First-principles data

Compound; Space group; Case; Method; Remark; Result
N_O in amorphous In-Ga-Zn-O (In:Ga:Zn = 5:1:3); -; oxygen position formerly bound to one gallium (1.85 Å) and two zinc atoms (1.94, 1.95 Å); r²SCAN; "a learned potential made the glass; not checked against measurements, and a related check on crystals missed; a single hole may be bound too weakly; one site in one model"; effective correlation energy U 0.26 eV
a parallel bilayer of H-MoTe2 sliding from AbA BcB to AbA CaC stacking; -; under a vertical pressure of 4 GPa, sites lettered from the bottom, anions in capitals; LDA; not checked against measurements; "formation energy of a shear domain wall within the FK model 1.658 eV/nm; formation energy of a tensile domain wall within the FK model 2.637 eV/nm; FK-model width of a tensile domain boundary 3.03 nm"
Si3H8 dissociation into SiH3SiH2 and SiH3 on the Si-terminated (011) surface of IrSi (lattice axes b < a < c); -; -; r2SCAN+rVV10//rev-vdW-DF2; "not checked against measurements; an adsorbate has partly split"; reaction energy at infinite separation of the adsorbed species -3.55 eV
otherwise adsorbate-free Si(001)-(2×1) capped by one monolayer of Ge; -; "reaction BH* → B* + H* (decomposition of an adsorbed fragment; the group's H moves to a surface Ge atom that is three or more bonds from its site) bridging neighbouring atoms of two dimers in one row (Ge and Ge), surface cell area 2.36 nm²"; rev-vdW-DF2//r2SCAN+rVV10; "not checked against measurements; the reference surface relaxed to a lower form; the surface rearranged as it relaxed"; ΔE_rxn, product at the best site found 0.83 eV
bare C54-TiSi2(001); -; "C atom (bonded to H, 2 C and Co, and to Ti of the surface; C-C 1.45 Å, C-Co 2.00 Å, C-surface Ti 2.45 Å) of intact adsorbed CoCp2, coverage 0.64 per nm²"; RPBE ΔSCF on r2SCAN+rVV10 geometries; "its lab check passed, but had no case like this; the thin slab distorts; the surface is metastable, as it has a lower form; partly dissociated, with a bond stretched by over 18%"; binding energy of the C 1s photoemission line (zero at the Fermi level, calibrated using one measured line) 284.29 eV
gaseous In(O)Me; -; name: methyloxoindium; ωB97X-D3(BJ); -; "R_In–O 1.820 Å; R_In–C 2.091 Å; C–In–O valence angle 180 degrees"
SiN on Al-terminated θ-CuAl2(001); -; -; RPBE//rev-vdW-DF2; the same calculation in rev-vdW-DF2 missed its lab check; energy of formation from NH3(g), SiH4(g) and H2(g) 0.36 eV
low-density amorphous structure of InGaZnO4 at 5.24 grams per cubic centimetre; -; "In atom (with a share of the trapped electrons; neighbours O at 2.09, 2.17, 2.23 and 2.46 Å; nearest metal In at 2.96 Å; 2.99 Å from the defect) at interstitial H (charge -1; as a hydroxyl; nearest metals Ga at 2.5 Å, In at 2.6 Å, Zn at 2.8 Å, In at 3.0 Å and In at 3.1 Å)"; r²SCAN; "not checked against measurements; a learned potential made the glass; metals trap two of the electrons, and in HSE06 such forms are almost never as stable as charge +1; without the cell's charged background, about 0.2 eV higher per unit of positive charge; with the core hole its sign may differ"; "In 1s XPS binding energy shift (initial-state approximation) referenced to the mean of all In sites in the defect-free film 0.41 eV; In 1s binding energy shift without final-state effects, relative to the same atom in the absence of the defect 0.74 eV"
clean W(110) surface; -; "reaction Hf(MeCp)2Me(OMe) → Hf(MeCp)2(OMe)* + Me* (Hf(MeCp)2Me(OMe) = methoxo(methyl)bis(methylcyclopentadienyl)hafnium) at a full inhibitor layer of (dimethylamino)trimethylsilane (bound by SiMe3(NMe2) → SiC5H14N* + ½ H2; 2.0 per nm²), less one molecule per cell,, 1.48 nm² surface unit cell"; r2SCAN+rVV10; "not checked against measurements; from a constrained structure, not a true saddle"; "transition-state energy relative to the separated reactants -1.86 eV; activation barrier relative to the adsorbed state 0.12 eV; TS energy on the inhibited surface relative to that on the uninhibited surface, each at its best site 1.22 eV"
amorphous-phase PtAl; -; generated by melt quenching; PBEsol; a learned potential made the glass; "electronic density of states at the Fermi energy 0.30 states/(eV atom); energy above the P213 crystal 0.221 eV/atom"
wurtzite BeO; P63mc; Cl on O's site, charge +1, no free-carrier scattering, averaged over directions; PBEsol (partly with r2SCAN force constants) + T-matrix and Boltzmann transport; "the same calculation in r2SCAN missed its lab check on dopants that give free carriers; the defect's scattering is probably a little low"; "n_defect for a 10% reduction in κL at 300 K 9.9e+18 cm⁻³; n_defect for a 50% reduction in κL at 300 K 1.3e+20 cm⁻³"
SiI* + * → I* + Si* on Si-terminated tetragonal WSi2(112), with * a surface site; -; -; harmonic transition-state theory on optB88-vdW//rev-vdW-DF2; the same calculation in rev-vdW-DF2 missed its lab check on barriers; "200 °C forward rate constant, log10(k/s⁻¹) 11.7; 300 °C forward rate constant, log10(k/s⁻¹) 11.8; 400 °C forward rate constant, log10(k/s⁻¹) 11.9; log10 of the site-normalized backward rate constant in s⁻¹ at unit coverages, 300 °C 7.2"
Rh; Fm-3m; open step along [11-2] on the (111) surface, unreconstructed, one layer high, from the vicinal (132) surface with terraces 5.3 Å wide; PBEsol; such dipoles came out smaller than the few measured ones; step dipole moment per repeat unit (positive when it reduces the work function) 0.339 D
one phosphorus atom incorporated on the iridium sublattice of IrAl at 4.4 Å below the Al/Ir-terminated (110) face; -; -; BEEF-vdW on rescaled rev-vdW-DF2 geometries; the same calculation in rev-vdW-DF2 missed its lab check on pure metals; substitution energy of P for Ir (P referenced to gas-phase PH3 minus 3/2 H2, Ir to solid Ir) 3.13 eV
clean rutile TiO2(110) surface; -; reaction Ti* + MoF6(g) → [1 Mo in Ti's place, with 2 F adsorbed]* + TiF4(g) at a top Ti atom (originally bonded to 5 O), surface unit cell of 1.15 nm²; r2SCAN+rVV10; "not checked against measurements; sensitive to the slab's thickness"; calculated reaction energy of the conversion reaction -2.28 eV
gaseous AlH2(SMe); -; name: dihydrido(methanethiolato)aluminium; ωB97M-V//ωB97X-D3(BJ); -; "S 3p AO contribution to the ionized MO (vertical ionization) 84 %; Al 3p AO contribution to the ionized MO (vertical ionization) 8 %; H 1s AO contribution to the ionized MO (vertical ionization) 5 %; root-mean-square (RMS) radius of the orbital from which the electron is removed in vertical ionization 1.5 Å"
clean Pt(111) surface; -; reaction RuCpEt(CO)2 → Ru(C5H5)(CO)2* + Et* (RuCpEt(CO)2 = dicarbonyl(cyclopentadienyl)(ethyl)ruthenium), at a gas pressure of 10 Pa, in a 1.07 nm² simulation cell; transition-state theory on optB88-vdW//r2SCAN+rVV10; "r2SCAN+rVV10 missed its lab check on sticking probabilities; a lower path may exist; its electronic state is in doubt; with estimated vibrations"; "log10 of the site-normalized net reaction rate in s⁻¹ at 150 °C, with competing channels neglected 0.9; log10 of the site-normalized net reaction rate in s⁻¹ at 250 °C, with competing channels neglected 3.1; log10 of the site-normalized net reaction rate in s⁻¹ at 350 °C, with competing channels neglected 4.0; log10 of the site-normalized net reaction rate in s⁻¹ at 450 °C, with competing channels neglected 4.1"
AlN(10-10) (clean surface); -; O atom (bonded to Mo) of intact adsorbed MoO2Cl2, adsorption density 1.08 nm⁻²; r2SCAN ΔSCF on r2SCAN+rVV10 geometries; "not checked against measurements; partly dissociated, with a bond stretched by over 18%; at best metastable, as a reacted form is lower; less sure, as electrons probably drifted into a level that the hole pulls down"; "ΔEB(O 1s) relative to Mo-bonded O in MoO2Cl2 gas -2.14 eV; O 1s final-state shift (screening part only) vs. Mo-bonded O in MoO2Cl2(g) -1.71 eV"
loss of I from Al(N(CH3)2)3I* to form Al(N(CH3)2)3* + I* on the Al-terminated (110) facet of γ-phase TiAl; -; -; RPBE//rev-vdW-DF2; this method puts whole depositions too far uphill; reaction energy at infinite separation of the adsorbed species -0.33 eV
the aqueous cleavage of the Si-O bond of Si(OH)F2-OSiH3 (a cluster model of SiO2) by HO2⁻ (keeping its O-O bond); -; 3 further explicit waters, etchant at 1 mol/L, associative path; DLPNO-CCSD(T)/CBS//B3LYP-D4 plus ωB97M-V/SMD solvation; "this method missed its lab check; the change with temperature is unreliable"; log10(k_Eyring/s⁻¹) per bond at 80 °C with 1 mol/L etchant -1.3
amorphous AlF3; -; ligand transfer F* + SiCl2(CH3)2 → Cl* + SiFCl(CH3)2, which hands Cl to a top Al atom (originally bonded to 5 F), 1.39 nm² cell; RPBE//r2SCAN+rVV10; "r2SCAN+rVV10 missed its lab check on barriers; a higher saddle may lie on the way; one site of one small amorphous model; the barrier may be largely the molecule's release from another site"; "Ea from the adsorbed state 1.22 eV; transition-state energy relative to the separated reactants 1.02 eV; barrier for the reverse step, starting from the adsorbed products 0.66 eV"
Cu on B's site in free-standing monolayer h-BN; -; -; rev-vdW-DF2; such values missed their lab check; "E(0/1-) - E_VBM 2.34 eV; charge-state transition energy E(0/-1) on the absolute vacuum scale -3.63 eV"
Ti-doped Ru(10-10) (one substitutional Ti in the topmost layer); -; -; r2SCAN+rVV10 on rescaled rev-vdW-DF2 geometries; the same calculation in rev-vdW-DF2 missed its lab check on pure metals; "substitutional formation energy E_form (Ti supplied by solid titanium, Ru removed to solid ruthenium) -1.80 eV; solute segregation energy (zero at the corresponding site 4.6 Å deep, negative where this site is more stable) -0.65 eV"
regular Si-O bond near the interface of SiO2 on the polar faces of 4H-SiC; -; 0.1 Å into the amorphous SiO2 from interface 1, the Si face, (0001), of 4H-SiC against SiO2, total charge 0, reaction: Si-O + H2O → Si-OH + H-O; r2SCAN + transition-state theory with a kT/h prefactor; "one path at one site in one model; the bonds that change differ from those named; more than one step, with one saddle converged; not checked against measurements"; "base-10 logarithm of the zero-point-corrected forward rate in s⁻¹ at 125 °C -53.7; base-10 logarithm of the zero-point-corrected forward rate in s⁻¹ at 400 °C -26.2; log10 kr (s⁻¹, ZPE-corrected, T = 125 °C) 10.5; log10 kr (s⁻¹, ZPE-corrected, T = 400 °C) 11.7"
amorphous hydrogenated silicon carbide (a-SiC:H) containing 42 at.% hydrogen (Si40C44H60 model); -; one Ar atom, at the bottleneck of one cell, in a ring of 12 Si and 12 C atoms, centered 1.4 Å from the nearest atom of the unperturbed glass, shortest contact Ar–H 2.23 Å; PBE0-D3(BJ) on r2SCAN+rVV10 geometries; "not checked against measurements; the glass is a bond-switching model"; "activation energy of permeability (peak of the lowest-barrier path across the glass, gas-phase reference) 2.23 eV; Ea for diffusion (highest transition state on the easiest route through the glass vs. the most stable site) 1.87 eV"
I-loss channel forming SiClBr2⁻ in DEA to gaseous SiClBr2I; -; -; ωB97M-V//ωB97X-D3(BJ); not checked against measurements; minimum energy thermochemically required for the reaction at 0 K -0.17 eV
an extra Ni atom in organosilicate glass (SiCOH) with two methyl groups to three Si; -; charge +1, mean over cells; r2SCAN+rVV10 on r2SCAN geometries; "not checked against measurements; the glass is a bond-switching model"; migration barrier over 10 Å from the lowest-energy site 1.06 eV
metal-insulator-metal stack (amorphous HfO2, TaN(001) electrodes, O excess of 4.8 atoms/nm²); -; mean line of the regular N atoms inside the electrode in a stack; LAK ΔSCF on r2SCAN geometries; "one small model of the interface; the stack has a lower, rebuilt form"; nitrogen 1s photoelectron binding energy Eb below the Fermi level, calibrated to one experimental reference line 397.97 eV
Al; Fm-3m; V on Al's site at the coherent twin boundary on (111); r²SCAN; "this method missed its lab check; the reference site may not be converged"; change in fault energy per 1% of sites, estimated for a dilute random solid solution 6.8 mJ/m²
the reaction MoO2Cl2(g) + 5 SiH2I2(g) → MoSi2(s) + SiCl2(g) + 2 SiO(g) + 5 H2(g) + 10 I(g); -; -; ωB97M(2) with measured sublimation enthalpies and rev-vdW-DF2's formation energy of the solid; the same calculation in ωB97M-V missed its lab check; 298 K reaction enthalpy 18.16 eV
the gas-phase dissociative electron attachment e⁻ + SiH(NMe2)2 → SiH(NMe2)⁻ + NMe2; -; -; PBE0-D3(BJ)//ωB97X-D3(BJ); not checked against measurements; minimum energy thermochemically required for the reaction at 0 K 2.06 eV
I adatom on the Al-terminated (110) surface of Al3Ta; -; -; RPBE//rev-vdW-DF2; the same calculation in rev-vdW-DF2 missed its lab check; "adsorption energy E_ads (negative = bound) -2.50 eV; formation energy w.r.t. HI(g) + H2(g) -1.46 eV"